First-principles data

With DFT-r2SCAN, we obtain for Ag$_{2}$Ga$_{3}$AlO$_{6}$(OH)$_{2}$ [Pm, No. 6] a compression modulus of 140 GPa.
With r²SCAN+rVV10, we obtain for CaMgSbCl [R$\bar{3}$m, No. 166] a density of 3.42 g cm⁻³, a signed distance to the hull of all other phases (positive above) of 26 meV atom⁻¹ and a crystal binding energy relative to isolated atoms of 3.61 eV per atom.
Calculations on SrSm$_{3}$Si$_{4}$ [Cmcm, No. 63] with DFT-r2SCAN yield a volume per atom of 24.1 Å³/atom.
Calculations on the (001) surface of Pb4LaTe5 [I4/mmm] with DFT-r2SCAN yield a vacuum work function of 3.19 eV.
With r²SCAN+rVV10, we obtain for ZnNiP2S6 [Cc] a spin-spiral stabilization energy relative to the most stable collinear configuration of 0.0 meV per magnetic atom, a twist rate of the spin spiral of 0 ° per nm, a departure from collinearity between the closest mutually rotated neighbouring moments in the spiral of 0.00 ° and a relative reduction in the energy cost of a spin twist due to competing magnetic couplings of 45 %.
With the study of adsorption in HSE06+D4 (starting from r²SCAN's structures), we obtain for a (10$\bar{1}$0)-oriented surface of ScHf$_{3}$N$_{4}$ [P$\bar{3}$m1, No. 164] a HSE06+D4 adsorption energy of hydrogen of -1.11 eV, a HSE06+D4 adsorption energy of nitrogen of -0.69 eV and a hydrogen adsorption energy minus nitrogen adsorption energy using HSE06 with the D4 dispersion correction of -0.42 eV.
Calculations on Zn8TlAl7As8S8 [R3m] with r²SCANh yield a calculated energy gap of 1.92 eV.
With r²SCAN+U, we obtain for Cu$_{2}$Ti$_{5}$O$_{11}$ [P$\bar{1}$, No. 2] a volume per atom of 13.0 Å³/atom.